First-principles data

We ran r2SCAN-L on V_Zr (q = 0) (4-fold site) in Zr₄GaC₂ (space group Cmcm) (42-atom cell, from the pure elements) (remark: doubtful: it includes the strain energy of another functional's geometry) and found that its formation energy is 5.9 eV.
We ran r2SCAN+D3(BJ)-ATM on V_Mg (q = 0) in CaMgZn₂Al₂ (space group P3̄m1) (36-atom cell, from the pure elements) and found that its formation energy is 1.1 eV.
When V_Pd (q = 0) in Pd₂InO₄ (space group I4₁/a) (28-atom cell, from the pure elements) is calculated with PET-OMAD-S (machine-learned potential), the formation energy is 3.8 eV.
When a neutral V vacancy (site 2 of 2) in V5RuSi2 (space group P-4m2) (32-atom cell, from the pure elements) is calculated with r2SCAN+rVV10, the formation energy is 3.2 eV.
We ran rVV10 on a neutral S-on-Se antisite (site 3 of 3) in HfZrSSe3 (space group P-3m1) (48-atom cell, from the pure elements) and found that its formation energy is -0.6 eV.
We ran HSE on Agᵢ (q = 0) in Ag₄Al₃ (space group R3m) (28-atom cell, Al-rich) (remark: doubtful: it includes the strain energy of another functional's geometry) and found that its formation energy is 4.0 eV.
We ran MS1 on Cuᵢ (q = 0) in Cd₇HgS₇Se (space group R3m) (48-atom cell, from the pure elements) (remark: doubtful: it includes the strain energy of another functional's geometry) and found that its formation energy is 1.7 eV.
When Baᵢ (q = 0) in BaSrPd₂Ga₂ (space group P3̄m1) (24-atom cell, from the pure elements) is calculated with r²SCAN, the formation energy is 1.9 eV.